First-principles data

B2 AuZn [Pm-3m]
functional: PBEsol
remark: without LO-TO splitting
highest phonon wavenumber at q = 0 (without LO–TO splitting): 142 cm⁻¹

AgAlCuPd [F-43m, no. 216]
functional: PET-MAD-S 1.6 (machine-learned potential)
remark: without LO-TO splitting
highest phonon wavenumber at q = 0 (without LO–TO splitting): 250 cm⁻¹

LiPd [P-6m2]
functional: PBE
remark: without LO-TO splitting
highest phonon wavenumber at q = 0 (without LO–TO splitting): 395 cm⁻¹

rock-salt cerium monotelluride
functional: MACE-MPA-0 (machine-learned potential)
remark: without LO-TO splitting
highest phonon wavenumber at q = 0 (without LO–TO splitting): 147 cm⁻¹

Pt3Al7 [Im-3m]
functional: SevenNet-0 (machine-learned potential)
remark: without LO-TO splitting
highest phonon wavenumber at q = 0 (without LO–TO splitting): 366 cm⁻¹

CaF2-type cobalt disilicide, under biaxial strain of -3% in the (001) plane, other dimensions fixed
functional: vdW-DF
remark: without LO-TO splitting
highest phonon wavenumber at q = 0 (without LO–TO splitting): 362 cm⁻¹

CuGa8Y2 [P4/mmm, no. 123]
functional: PET-OMat-S (machine-learned potential)
remark: without LO-TO splitting
highest phonon wavenumber at q = 0 (without LO–TO splitting): 210 cm⁻¹

Cd3Hg2S3Se2 [R3m, no. 160]
functional: Stillinger-Weber (force field)
remark: without LO-TO splitting
highest phonon wavenumber at q = 0 (without LO–TO splitting): 368 cm⁻¹